First-principles data

When SnSe (I4mm, #107) is calculated with r2SCAN+rVV10, the D_calc is 6.10 g/cm³. In experiments on SnSe (Pnma), the density is 6.179 g/cm³ (273 K). We ran r²SCAN on Sr2CuO2(CO3) (I-42m, #121) and found that its D_calc is 4.79 g/cm³. When Sr2Ag4SnBi3 (P-4m2, #115) is calculated with r2SCAN+rVV10, the D_calc is 8.29 g/cm³. When Hf6FeBi2 (P-62m, #189) is calculated with r²SCAN, the D_calc is 13.3 g/cm³. When Cu4Au5Al (P4/mmm) is calculated with r²SCAN, the D_calc is 14.2 g/cm³. When V2Mo (I4/mmm, #139) is calculated with r²SCAN (remark: elastically unstable), the D_calc is 7.85 g/cm³. When KTl2MoF6 (Fm-3m, #225) is calculated with r2SCAN+U, the D_calc is 5.88 g/cm³. Measurements on it find a density of 6 g/cm³ (elpasolite, powder). We ran r²SCAN on Ca4Mg4O(PO4)4F3 (C2, #5) and found that its D_calc is 3.21 g/cm³.